DFT results

optB86b-vdW run on 1T-zirconium disulphide (P-3m1, no. 164) finished: density ρ = 3.83 g/cm3, energy above the convex hull of competing phases = -40 meV atom⁻¹; vs expt.: density = 3.82 g/cm³ (hexagonal, 298 K)